First-principles data

O dangling bond (backed by one Si) near the interface of SiO2 on Si(001) under 1.5% biaxial compression, 5.4 Å into the amorphous SiO2 from interface 1 by HISS (remark: one site in one model; a nearby site is lower; a lower state of another sort isn't counted; the same calculation in HSE06 missed its lab check) => E<sub>t</sub> − E<sub>v</sub> (0/-1), Si 0.06 eV